{"compound": "TiPdSi", "space_group": "F-43m", "method": "r2SCANh", "theoretical Eg (direct) [eV]": 2.210}
{"compound": "Al5P2Sb3", "space_group": "R3m", "method": "LDA", "remark": "doubtful: the gap is so narrow that the bands may be inverted", "directionally averaged hole effective mass (harmonic mean) [m₀]": 0.217}
{"compound": "In2N5Sc2Y", "space_group": "Imm2", "method": "PET-OMat-S (machine-learned potential)", "ΔEf [eV per atom]": -1.01}
{"compound": "PtTe2", "space_group": "P-3m1", "system": "+1.5% shear strain between [1-100] and [11-20]", "method": "r2SCAN", "D(E) averaged from about 0.2 eV below to about 0.2 eV above EF [states/eV per atom]": 0.378, "avg. Fermi velocity vF [10⁵ m/s]": 5.089, "E_strained − E_unstrained [meV atom⁻¹]": 0.913, "shearing stress (τ) [GPa]": 0.752}
{"compound": "AsB5N3P", "space_group": "Imm2", "system": "2 GPa", "method": "evGW0@r2SCAN", "theoretical Eg (direct) [eV]": 1.346}
{"compound": "Ir3Os", "space_group": "Cmmm", "method": "RPA@r2SCAN", "ΔEf [eV per atom]": 0.02}
{"compound": "NiPtTa10", "space_group": "C2/m", "method": "MACE-MPA-0 (machine-learned potential)", "ΔEf [eV per atom]": -0.12}
{"compound": "InMo3", "space_group": "Pm-3n", "method": "PET-OMat-S (machine-learned potential)", "remark": "without LO-TO splitting", "highest Γ-point phonon frequency [cm⁻¹]": 234}
{"compound": "BiInO8Ta2", "space_group": "P-1", "system": "+1.6% equibiaxial strain in (001)", "method": "MACE-MPA-0 (machine-learned potential)", "remark": "without LO-TO splitting", "highest Γ-point phonon frequency [cm⁻¹]": 836}
{"compound": "FePdCu2", "space_group": "P4mm", "system": "+2% uniaxial strain along [100]", "method": "HSE06", "remark": "doubtful: the run may have ended in a false, metastable or unconverged electronic or spin state", "D(E) averaged from about 0.2 eV below to about 0.2 eV above EF [states/eV per atom]": 0.344, "spin polarization near the Fermi level [%]": -38.83}
{"compound": "LaPdZn2Si", "space_group": "Imm2", "method": "HSE06", "theoretical band-gap energy [eV]": 0.00}
{"compound": "MoNi", "space_group": "Pmma", "system": "on the lattice of MoPt", "method": "WC", "D(E) averaged from about 0.2 eV below to about 0.2 eV above EF [states/eV per atom]": 1.095, "avg. Fermi velocity vF [10⁵ m/s]": 2.704}
{"compound": "MgCu3S2Te2", "space_group": "R3m", "method": "HSE06", "remark": "doubtful: it includes the strain energy of another functional's geometry", "ΔEf [eV per atom]": -0.41}
{"compound": "Al3Co2Mg", "space_group": "P4/mmm", "method": "LDA", "D(E) averaged from about 0.2 eV below to about 0.2 eV above EF [states/eV per atom]": 0.495}
{"compound": "Ta3Ti2W", "space_group": "Cmmm", "method": "PBEsol", "Debye temperature from elastic constants [K]": 288.5}
{"compound": "BiOsPd", "space_group": "F-43m", "method": "HSE06", "lowest optical phonon frequency at Γ (imaginary shown as negative) [cm⁻¹]": 152.8}